Simulation summary

rev-vdW-DF2//r2SCAN+rVV10 gives the reaction 1/2 O2(g) → O(surface) on InP (110) surface, bare before adsorption, with 2.0 × 10¹⁴ O atoms/cm² adsorbed (1.47 nm² supercell) (remark: r2SCAN+rVV10 missed its lab check on metals; a rebuilt layer, which a real surface needn't reach) a mean reaction energy (from zero up to this coverage) of -2.79 eV and a mean reaction energy (from 0.7 per nm² up to this coverage) of -3.29 eV.

RPBE//r2SCAN+rVV10 predicts that the reaction I(g) → I(surface) on Ir(100) slab, initially bare, with I surface coverage of 13.6 atoms per square nanometre (1.18 nm² supercell) (remark: r2SCAN+rVV10 missed its lab check; a rebuilt layer, which a real surface needn't reach) has a mean reaction energy (from zero up to this coverage) of -1.49 eV.

RPBE//r2SCAN+rVV10 gives the reaction HCl(g) → Cl(surface) + 1/2 H2(g) on initially unpassivated silicon (111), 2×2 adatom model with rest atoms, after adsorbing 5.2 chlorine atoms per nm² (1.53 nm² supercell) (remark: r2SCAN+rVV10 missed its lab check on metals; a rebuilt layer, which a real surface needn't reach) a mean reaction energy (from zero up to this coverage) of -1.35 eV.

HSE06//r2SCAN+rVV10 predicts that the reaction O(surface) + H2S(g) → S(surface) + H2O(g) on rearranged form of bare monoclinic ZrO2(001), after replacing 2.8 O per nm² by S (1.07 nm² supercell) (remark: not checked against measurements) has a mean reaction energy (from zero up to this coverage) of -0.20 eV and a mean reaction energy (from 0.9 per nm² up to this coverage) of -0.17 eV.

rev-vdW-DF2//r2SCAN+rVV10 gives the reaction N(g) → N(surface) on initially bare Rh(100), after adsorbing 13.9 N per nm² (1.15 nm² cell) (remark: r2SCAN+rVV10 missed its lab check; a rebuilt layer, which a real surface needn't reach; r2SCAN+rVV10's magnetism here may be an artefact) a mean reaction energy (from zero up to this coverage) of -5.01 eV.

r2SCAN+rVV10 predicts that the reaction H(surface) + HBr(g) → Br(surface) + H2(g) on H-passivated 4H-SiC(0001), one H per surface Si, after H→Br exchange of 9.2 atoms per nm² (0.98 nm² supercell) (remark: this method missed its lab check on metals; a rebuilt layer, which a real surface needn't reach; on the hexagonally stacked one of this polytype's two terraces) has a mean reaction energy (from zero up to this coverage) of -0.33 eV and a mean reaction energy (from 6.1 per nm² up to this coverage) of 0.49 eV.

RPBE//r2SCAN+rVV10 predicts that the reaction N(surface) + 3 HF(g) → 3 F(surface) + NH3(g) on GaN(10-10), starting from the clean surface, with 1.0 N per nm² each exchanged for 3 F (0.99 nm² supercell) (remark: not checked against measurements) has a mean reaction energy (from zero up to this coverage) of -3.62 eV.

RPBE//r2SCAN+rVV10 gives the reaction O(surface) + 2 HF(g) → 2 F(surface) + H2O(g) on rearranged form of fluorinated β-Ga2O3(010), with terminal F and bridging F, after replacing 0.7 O per nm² by 2 F each (1.37 nm² cell) (remark: not checked against measurements; a rebuilt layer, which a real surface needn't reach) a mean reaction energy (from zero up to this coverage) of -1.02 eV.

RPBE//r2SCAN+rVV10 predicts that the reaction HF(g) → HF(surface, split or whole) on initially bare anatase TiO2(001) surface at an adsorbed HF coverage of 1.6 nm⁻² (1.28 nm² supercell) (remark: not checked against measurements; a rebuilt layer, which a real surface needn't reach; the starting surface has a lower form) has a mean reaction energy (from 0.8 per nm² up to this coverage) of -1.91 eV.

RPBE//r2SCAN+rVV10 gives the reaction HCl(g) → HCl(surface, split or whole) on HCl-exposed β-Si3N4(10-10) with 4.5 NH2/nm² and 4.5 NH/nm², after 1.5 HCl/nm² had adsorbed (1.32 nm² supercell) (remark: not checked against measurements) a mean reaction energy (from zero up to this coverage) of -0.91 eV and a mean reaction energy (from 0.8 per nm² up to this coverage) of -0.82 eV.

r2SCAN+rVV10 gives the reaction H(surface) + 1/2 F2(g) → F(surface) + 1/2 H2(g) on diamond(100)-(2×1), with one H on each dimer atom, after replacing 11.9 H per nm² by F (1.01 nm² cell) (remark: this method missed its lab check on metals) a mean reaction energy (from zero up to this coverage) of -1.92 eV.

rev-vdW-DF2//r2SCAN+rVV10 gives the reaction 1/2 H2(g) → H(surface) on Ru(10-10) slab, initially bare, with H surface coverage of 26.2 atoms per square nanometre (0.92 nm² supercell) (remark: r2SCAN+rVV10 missed its lab check; r2SCAN+rVV10's magnetism here may be an artefact) a mean reaction energy (from zero up to this coverage) of -0.30 eV and a mean reaction energy (from 17.4 per nm² up to this coverage) of 0.07 eV.

r2SCAN+rVV10 predicts that the reaction HCl(g) → HCl(surface, split or whole) on hydroxylated bixbyite Y2O3(111), with 3.1 bridging OH per nm², after adsorbing 1.0 HCl per nm² (1.94 nm² cell) (remark: not checked against measurements; a rebuilt layer, which a real surface needn't reach) has a mean reaction energy (from zero up to this coverage) of -2.77 eV and a mean reaction energy (from 0.5 per nm² up to this coverage) of -2.59 eV.

r2SCAN+rVV10 predicts that the reaction Cl(g) → Cl(surface) on Co(0001) slab, initially bare, with Cl surface coverage of 4.8 atoms per square nanometre (0.63 nm² supercell) (remark: this method missed its lab check) has a mean reaction energy (from zero up to this coverage) of -3.98 eV.

RPBE//r2SCAN+rVV10 predicts that the reaction O(surface) + H2S(g) → S(surface) + H2O(g) on initially bare tetragonal SrTiO3(001), SrO-ended, after replacing 0.8 O per nm² by S (1.21 nm² supercell) (remark: not checked against measurements) has a mean reaction energy (from zero up to this coverage) of -1.29 eV.

rev-vdW-DF2//r2SCAN+rVV10 predicts that the reaction O(surface) + F2(g) → 2 F(surface) + 1/2 O2(g) on F-substituted rutile SnO2(110) (initially bare, 1.6 O/nm² replaced, 2 F per O) (1.29 nm² supercell) (remark: not checked against measurements; sensitive to the slab's thickness) has a mean reaction energy (from zero up to this coverage) of -4.83 eV.

rev-vdW-DF2//r2SCAN+rVV10 predicts that the reaction I(g) → I(surface) on ZrN (100) surface, bare before adsorption, with 1.2 × 10¹⁴ I atoms/cm² adsorbed (0.84 nm² supercell) (remark: not checked against measurements) has a mean reaction energy (from zero up to this coverage) of -3.56 eV.

rev-vdW-DF2//r2SCAN+rVV10 gives the reaction O(g) → O(surface) on Ge(100)-(2×1)-H with H–Ge–Ge–H dimers, after uptake of 12.5 O per nm² (1.28 nm² supercell) (remark: r2SCAN+rVV10 missed its lab check on metals; a rebuilt layer, which a real surface needn't reach) a mean reaction energy (from zero up to this coverage) of -5.72 eV.

RPBE//r2SCAN+rVV10 predicts that the reaction HF(g) → F(surface) + 1/2 H2(g) on Au(111) slab, initially bare, with F surface coverage of 13.7 atoms per square nanometre (0.87 nm² supercell) (remark: r2SCAN+rVV10 missed its lab check; a rebuilt layer, which a real surface needn't reach) has a mean reaction energy (from zero up to this coverage) of 1.39 eV.

RPBE//r2SCAN+rVV10 predicts that the reaction F(g) → F(surface) on W(110)-(2×1)-O (0.5 ML, threefold hollow sites) after adsorption of 14.2 F atoms/nm² (1.13 nm² supercell) (remark: r2SCAN+rVV10 missed its lab check; a rebuilt layer, which a real surface needn't reach) has a mean reaction energy (from zero up to this coverage) of -4.13 eV.

rev-vdW-DF2//r2SCAN+rVV10 predicts that the reaction I(g) → I(surface) on initially bare TiN(100), after adsorbing 5.6 I per nm² (0.71 nm² cell) (remark: not checked against measurements) has a mean reaction energy (from zero up to this coverage) of -2.69 eV.

r2SCAN+rVV10 gives the reaction S(g) → S(surface) on initially bare Al(100), after adsorbing 6.3 S per nm² (1.27 nm² cell) (remark: this method missed its lab check; a rebuilt layer, which a real surface needn't reach) a mean reaction energy (from zero up to this coverage) of -5.12 eV.

r2SCAN+rVV10 predicts that the reaction HBr(g) → HBr(surface, split or whole) on HBr-covered rutile GeO2(110) (1.9 HBr/nm², initially bare) (1.07 nm² supercell) (remark: not checked against measurements; sensitive to the slab's thickness) has a mean reaction energy (from zero up to this coverage) of -1.92 eV and a mean reaction energy (from 0.9 per nm² up to this coverage) of -1.92 eV.

rev-vdW-DF2//r2SCAN+rVV10 predicts that the reaction 1/2 S2(g) → S(surface) on Nb(110) slab, initially bare, with S surface coverage of 13.0 atoms per square nanometre (0.92 nm² supercell) (remark: r2SCAN+rVV10 missed its lab check; a rebuilt layer, which a real surface needn't reach) has a mean reaction energy (from zero up to this coverage) of -3.28 eV and a mean reaction energy (from 9.8 per nm² up to this coverage) of -2.58 eV.

RPBE//r2SCAN+rVV10 predicts that the reaction O(surface) + H2S(g) → S(surface) + H2O(g) on initially clean m-WO3(001) with substitutional S_O at an areal density of 0.9 nm⁻² (1.08 nm² supercell) (remark: not checked against measurements) has a mean reaction energy (from zero up to this coverage) of 0.20 eV.

RPBE//r2SCAN+rVV10 gives the reaction F(g) → F(surface) on Ag(111) slab, initially bare, with F surface coverage of 13.9 atoms per square nanometre (0.86 nm² supercell) (remark: r2SCAN+rVV10 missed its lab check; a rebuilt layer, which a real surface needn't reach) a mean reaction energy (from zero up to this coverage) of -2.94 eV.

RPBE//r2SCAN+rVV10 gives the reaction Br(g) → Br(surface) on Mo(211) slab, initially bare, with Br surface coverage of 4.1 atoms per square nanometre (0.97 nm² supercell) (remark: r2SCAN+rVV10 missed its lab check; r2SCAN+rVV10's magnetism here may be an artefact) a mean reaction energy (from zero up to this coverage) of -3.81 eV.

r2SCAN+rVV10 gives the reaction HCl(g) → HCl(surface, split or whole) on Si0.5Ge0.5(100)-(2×1) bearing one H on each dimer atom, following adsorption of 2.4 HCl per square nanometre (1.23 nm² supercell) (remark: this method missed its lab check on metals; a rebuilt layer, which a real surface needn't reach; one random arrangement of the alloy) a mean reaction energy (from zero up to this coverage) of -0.99 eV and a mean reaction energy (from 1.6 per nm² up to this coverage) of -1.02 eV.